compound, space group, case, theory, remark, result
bare Ni(111), -, "ordered monolayer of the phosphonic acid C8H19O3P (R-PO(OH)2 → RPO3H* + ½ H2, R = octyl), 3.85 molecules per nm², 1 per cell", BEEF-vdW on rev-vdW-DF2 geometries, this kind of calculation missed its lab check; such changes were mostly too negative, change in work function on coating -1.00 eV
the gas-phase oxidative addition RhCl3 + Si2H6 → Rh(SiH3)2Cl3, -, -, ωB97X-D3(BJ), -, Si-Si distance (reacting bond in the second reactant) 2.33 Å; Si-Si Mayer bond order (reacting bond in the second reactant) 0.95; Hirshfeld charge on the Si at the reaction site in the second reactant 0.2 e
amorphous In-Ga-Zn-O (In:Ga:Zn = 2:1:3), -, "O atom (bonded to 2 In, 1 Ga and 1 Zn; 2.86 Å from the defect) at interstitial H (charge +1; as a hydroxyl; nearest metals Zn at 2.4 Å, Ga at 2.4 Å, In at 2.4 Å, Zn at 2.6 Å and In at 2.7 Å)", r2SCAN, "not checked against measurements; a learned potential made the glass; includes a lasting rearrangement of the glass; without the cell's charged background, about 0.2 eV higher per unit of positive charge; with the core hole its sign may differ", initial-state O 1s binding-energy shift (relative to its element's mean in the defect-free film) -0.05 eV; initial-state O 1s binding-energy shift (relative to the same atom without the defect) -0.01 eV
Rh, No. 225, "(111) cleavage through a layer of substitutional Pb on Rh sites, Pb coverage 4.0 atoms nm⁻² or 1 per 4 primitive 1×1 cells, no net cell charge, cleavage through a 2.19 Å interlayer gap", r2SCAN+rVV10 on r2SCAN geometries, not checked against measurements; r2SCAN probably overstates the clean faces' magnetism, relaxed work of separation (both faces together) 3.86 J/m²
low-cristobalite SiO2(101) carrying 4.9 single (Q³) SiOH groups per 100 Å², -, "reaction Sn-O-H* + AlMe3 → Sn-O-AlMe2* + CH4 (next cycle's ligand exchange; following O-H* + SnCl4 → O-SnCl3* + HCl and then O-SnCl3* + H2O → O-SnCl2(OH)* + HCl and then O-SnCl2(OH)* + H2O → O-SnCl(OH)2* + HCl and then O-SnCl(OH)2* + H2O → O-Sn(OH)3* + HCl; the grafted Sn is bonded to one O and one OH of the surface), periodic cell with a 1.63 nm² cross section", transition-state theory on RPBE//r2SCAN+rVV10, r2SCAN+rVV10 missed its lab check on barriers; the starting surface has a lower form, "log10 of the rate constant of crossing the barrier in s⁻¹ (from the adsorbed state, 100 °C) 11.0; log10 of the rate constant of crossing the barrier in s⁻¹ (from the adsorbed state, 200 °C) 11.3; log10 of the rate constant of crossing the barrier in s⁻¹ (from the adsorbed state, 300 °C) 11.5; log10 of the rate constant of crossing the barrier in s⁻¹ (from the adsorbed state, 400 °C) 11.6"
amorphous In-Zn oxide (In:Zn = 1:5), -, "O atom (of a hydroxyl; neighbours Zn at 2.01 Å (which has 4 O), Zn at 2.10 Å (4 O), In at 2.15 Å (5 O); H at 0.997 Å; 1.0 Å from the defect) at interstitial H (charge +1; as a hydroxyl; nearest metals Zn at 2.4 Å, Zn at 2.4 Å, Zn at 2.5 Å, Zn at 2.6 Å and Zn at 2.7 Å)", r2SCAN, "not checked against measurements; a learned potential made the glass; includes a lasting rearrangement of the glass; without the cell's charged background, about 0.2 eV higher per unit of positive charge; with the core hole its sign may differ", initial-state O 1s binding-energy shift (relative to its element's mean in the defect-free film) 0.99 eV; initial-state O 1s binding-energy shift (relative to the same atom without the defect) 0.97 eV
a bilayer of WSiGeN4 (N-Si-N-W-N-Ge-N from the bottom) on WSi2N4 in AbBcBbA CbBaBbC stacking, -, "sites lettered from the bottom, anions in capitals, strained to a common lattice", LDA, not checked against measurements, energy relative to AbBcBbA BaAcAaB stacking 45.39 meV per unit cell; interlayer spacing between the facing atomic planes 3.190 Å; electrostatic potential step (vacuum above minus below) -538.0 mV; interlayer shear mode of rigid layers 5.4 cm-1; interlayer breathing mode of rigid layers 19.2 cm-1
vacancy of Sn beside an adatom of H in free-standing monolayer 1T-SnS2, -, -, HSE06, "such sites, shapes and spins missed their lab check", "net spin moment (charge +2) 1 μB; distance from the H atom to its nearest neighbour, S (charge +2) 1.35 Å; height of the H atom above the sheet's outer atomic plane (charge +2) 1.09 Å; Bader charge of the H atom (charge +2) 0.05 e; net spin moment (charge +1) 0.0 μB; distance from the H atom to its nearest neighbour, S (charge +1) 1.35 Å"
monoclinic ZrO2, -, "ruthenium on the zirconium site, charge 0, spin 1, about C1 symmetry, nucleus: O with 1 Ru at 1.89 Å and 2 Zr at 2.11 to 2.21 Å, 1.89 Å from the atom with the most spin", DD-PBE0 on HSE06 geometries, -, isotropic ¹⁷O hyperfine coupling a -5.69 MHz; axial ¹⁷O hyperfine coupling b (A∥ = a + 2b) 7.57 MHz; quadrupole coupling eQVzz/h of ¹⁷O -3.89 MHz; net spin on the atom (in its Voronoi cell) 0.172 electrons
Si, -, "sulfur on a lattice site paired with the oxygen interstitial, ground-state structure at each charge state q", HSE06, a charge isn't stable at this strain, "change in formation energy at -2% biaxial strain in the (001) plane in the most favourable orientation (charge +1, Fermi level at the valence band top) 242 meV"
monoclinic HfO2, No. 14, "iridium interstitial, q = +2, S = 1/2, approximately C_i symmetry", r2SCAN on HSE06 geometries, -, net spin on all the Hf atoms 0.00 electrons; net spin on all the Ir atoms 0.75 electrons; net spin on all the O atoms 0.25 electrons
Mo(CO)* dissociation to Mo* + CO* on the Mo/N-terminated (001) surface of β-Mo2N, -, -, optB88-vdW//rev-vdW-DF2, the same calculation in rev-vdW-DF2 missed its lab check; an earlier saddle may be higher, activation barrier from the adsorbed reactant 0.28 eV
bare Mo(110) surface, -, "band of the antisymmetric C-H stretch of CH3 bonded to Al (2 modes per cell) at the reacting site after the step AlMe3 → AlMe2* + Me*, lateral cell size 1.1 nm²", r2SCAN+rVV10, such values missed their lab check in r2SCAN+rVV10; the product may have lower forms, harmonic wavenumber (intensity-weighted mean) 3094 cm-1; anharmonic wavenumber (Morse estimate) 2966 cm-1; harmonic wavenumber with D in place of H 2288 cm-1
4H-SiC, -, "magnesium on the silicon site paired with titanium on the silicon site, hk configuration on Si sites, total magnetic moment 3 μ_B for q = +1 and 2 μ_B for q = 0", HSE06, the spin is unsure; the pair isn't bound at some charges; such values missed their lab check, emission width at 0 K (electron capture at charge +1) 0.31 eV
AlN, -, "carbon on the aluminum site, spin-polarized, total moment 1 μB at charge state +2 and 0 μB at charge state +1", r2SCAN, one charge would lose its carrier to a band; this method missed its lab check, transition level above valence band (+2/+1) -0.12 eV; transition level below conduction band (+2/+1) 5.02 eV
Et2Zn on a clean Nb(110) surface, -, "coverage 0.81 per nm², reacted: split into ZnC2H5 (on Nb) and C2H5 (on Nb), 1 Zn-C bond opened", vdW-DF2, the same calculation in r2SCAN+rVV10 missed its lab check; other products may be lower, reactive adsorption energy from the gas (negative if exothermic) -1.69 eV
bare Ru(0001) surface, -, "band of the in-plane vibration of H bonded to three Ru (mixed with the up-and-down vibration of H bonded to three Ru; the higher in wavenumber of 2 such; one mode per cell) at the reacting site after the step C5H5* → C5H4* + H* (earlier: Cp is adsorbed alone), lateral cell size 1.0 nm²", r2SCAN+rVV10, such values missed their lab check in r2SCAN+rVV10; the product may have lower forms, harmonic wavenumber 823 cm-1; harmonic wavenumber with D in place of H 582 cm-1
"Zr_Co in CoSi(100) (Co/Si-terminated, site depth 0.9 Å)", -, Zr moves off-site on relaxation, rev-vdW-DF2, "run without spin, though it may be magnetic; a host atom moved far off its site", height of Zr above the clean surface's top atoms -0.37 Å; displacement of Zr from the lattice site 0.82 Å; distance from Zr to the nearest Si 2.63 Å; distance from Zr to the nearest Co 2.64 Å; Bader charge of Zr 1.42 e; largest displacement of a host atom 1.20 Å
C-type Y2O3, -, "nitrogen on the oxygen site paired with an oxygen vacancy, q = +1, point group C1", HSE06 at r2SCAN's lattice, -, bond length N-Y (the shortest at the defect) 2.167 Å
oxidative attack of Br2 on the Al–Sb bond of the AlCl2(H2O)–SbH2 cluster model of AlSb in water, -, "extra explicit H2O: 3, etchant: 1 mol/L, mechanism: one-step oxidation", PBE0-D3(BJ)/SMD//B3LYP-D4, "this method missed its lab check; the change with temperature is unreliable; rough, as its top isn't a saddle; the metal has fewer neighbors than in many solids, so may react far more easily than its film; the metal may hold too few waters; ωB97M-V's barriers on metals are below measured ones", "log10 of the Eyring rate per bond in s⁻¹ (80 °C, 1 mol/L of etchant) 9.4"
reaction Al(N(CH3)2)3I* → Al(N(CH3)2)2I* + N(CH3)2* on Al-terminated D023-ZrAl3(110), -, -, rev-vdW-DF2, this method missed its lab check, activation barrier from the adsorbed reactant 0.31 eV
"interstitial Ag atom in amorphous hydrogenated silicon carbonitride, a-SiCN:H, containing 39 at.% H", -, "charge 0 e, most stable site in each amorphous cell, cell-averaged", DD-PBE0 on r2SCAN geometries, not checked against measurements; the glass is a bond-switching model, solution energy (against a free Ag atom) -0.26 eV
H-covered InN(000-1), -, "reaction NH2(g) + H* → NH3(g) (abstraction by a radical) at a surface N atom, H on three top atoms in four, 1.30 nm² cell", transition-state theory on HSE06-D3(BJ)//r2SCAN+rVV10, r2SCAN+rVV10 missed its lab check on barriers; the barrier may be largely the molecule's release from another site, "log10 of the rate of crossing the barrier in s⁻¹ (from the gas at 1 Torr, per free site, 400 °C) 3.1; log10 of the rate of crossing the barrier in s⁻¹ (from the gas at 1 Torr, per free site, 550 °C) 3.2; log10 of the rate of crossing the barrier in s⁻¹ (from the gas at 1 Torr, per free site, 700 °C) 3.3; log10 of the rate constant of crossing the barrier in s⁻¹ (from the adsorbed state, 400 °C) 9.8; log10 of the rate constant of crossing the barrier in s⁻¹ (from the adsorbed state, 550 °C) 10.4; log10 of the rate constant of crossing the barrier in s⁻¹ (from the adsorbed state, 700 °C) 10.9"
dissociation of adsorbed NH2N into adsorbed NHN and H on Ir(100), -, -, optB88-vdW//rev-vdW-DF2, not checked against measurements, reaction energy (each species adsorbed separately) -0.57 eV
the reaction SiH2Cl2* → SiHCl2* + H* on Si-terminated TaSi2(10-12) precovered with 17.7 Ta per nm², -, 1.53 nm² cell, harmonic transition-state theory on RPBE//rev-vdW-DF2, "the layer has a lower arrangement that the search missed; the barrier may be far too high, as the path may not begin at the reactant's lowest pose; the saddle is mainly another motion than the bond's breaking; further bonds break past the saddle", log10 of the reaction probability per collision from the gas (300 °C) -4.5
SiH3N(CH3)2 adsorbed on Ni/Si-terminated NiSi(111) precovered with 1.9 Me-amd per nm², -, "1.54 nm² cell, Me-amd: N,N'-dimethylacetamidinate", RPBE//rev-vdW-DF2, "the same calculation in rev-vdW-DF2 missed its lab check on clean surfaces; the layer rearranges into a higher form than its reference, and a lower one may exist; an adsorbed state may be short-lived; the search may have missed a lower arrangement of the layer", adsorption energy (negative if bound) 0.43 eV
the reaction SiH3Cl* → SiH3* + Cl* on Si-terminated tetragonal MoSi2(112) precovered with 16.9 F per nm², -, 1.24 nm² cell, harmonic transition-state theory on optB88-vdW//rev-vdW-DF2, "the same calculation in rev-vdW-DF2 missed its lab check on clean surfaces' barriers; the surface itself rearranges; the layer rearranges into a higher form than its reference, and a lower one may exist; the layer has a lower arrangement that the search missed; may include a further rebuilding of the surface", "log10 of the backward rate constant in s⁻¹ (300 °C, per site at unit coverages) -1.4"
"shorted parallel-plate capacitor made of (0001)-oriented WZ Al0.67Sc0.33N and (111)-oriented, titanium-terminated TiN electrodes", -, "8 cation planes thick, ordered alloy with zigzag chains of the rarer cation, rock-salt TiN strained to fit the film, single domain, with Y in place of all the outermost cations at its top interface, polarized toward the top interface", PBEsol with a finer k-mesh on r2SCAN+rVV10 geometries, the same calculation in HSE06 missed its lab check; the electrode is strained by up to 5.6%; an interface reacted, electron barrier (interface that the polarization points away from) 0.57 eV; electron barrier (interface that the polarization points toward) 0.84 eV; hole barrier (interface that the polarization points away from) 2.31 eV; hole barrier (interface that the polarization points toward) 2.04 eV
substitutional fluorine impurity (F_O) in an amorphous oxide of Ga and Zn in the atomic ratio 1:2, -, "where the host O had one 1.87 Å bond to Ga and three bonds to Zn of 1.99, 2.20 and 2.21 Å", HISS, a learned potential made the glass; not checked against measurements; one site in one model, "Fermi level, counted upwards from the conduction band minimum, at which the ion takes two electrons and parts into a neutral O vacancy and a distant ion (charge +1) -0.30 eV"
EtSH adsorbed on β-Si3N4(0001) with 6.0 Si-H and 6.0 NH per nm², -, "intact molecule, surface coverage 0.67 nm^-2", RPBE-D3//r2SCAN+rVV10, not checked against measurements, adsorption energy (negative if bound) -0.48 eV
amorphous In-Ga-Zn-O (In:Ga:Zn = 1:3:6), -, "O atom (of a hydroxyl; neighbours Ga at 1.93 Å (which has 4 O), Ga at 1.98 Å (4 O); H at 0.975 Å; 0.98 Å from the defect) at interstitial H (charge +1; as a hydroxyl; nearest metals Ga at 2.4 Å, Ga at 2.5 Å, Zn at 2.8 Å, In at 3.4 Å and Zn at 3.5 Å)", LAK on r2SCAN geometries, such values missed their lab check; a learned potential made the glass, quadrupole coupling C_Q of ¹⁷O 6.77 MHz; field-gradient asymmetry η 0.87
"layered hexagonal GaN co-doped with 12.5 cat% Li and 25 cat% Ti, held flat", -, "fully relaxed, single Ga30Ti12Li6N48 SQS", HSE06 on r2SCAN+rVV10 geometries, not checked against measurements, highest filled level relative to the wurtzite phase's (aligned at the anions) 0.09 eV; lowest empty level relative to the wurtzite phase's (aligned at the anions) 0.06 eV